First-principles data

- Nb2ZnN (space group Cmcm, No. 63), (130)-oriented surface: r2SCAN surface energy σ 1.92 J m⁻²
- Ti2Ta2C3 (space group C2/m): r2SCAN ρ_calc 9.69 g/cm³, ΔE vs. competing phases 21 meV atom⁻¹, total DOS at the Fermi energy 0.29 per eV per atom
- RbNa2 (space group Fd-3m, No. 227): r2SCAN magnetic moment 0.00 μ_B/atom
- YPd5Tl2 (space group I4/mmm, No. 139): r2SCAN bulk elastic modulus 114 GPa
- HfNb8WC8H2 (space group Cm, No. 8), (10-2)-oriented surface: r2SCAN surface energy σ 1.79 J m⁻²
- CaF2-type nickel disilicide, neutral Si vacancy (VSi): r2SCAN vacancy formation energy of the most electronegative element 0.28 eV, total magnetic moment difference (cell with one vacancy minus perfect cell) 0.00 μ_B
- Ti5Pt2C4 (space group R-3m, No. 166): r2SCAN magnetic moment 0.00 μ_B/atom
- Ge20Si3 (space group Pm-3n, No. 223): r2SCAN shear modulus G 45 GPa, tensile modulus 110 GPa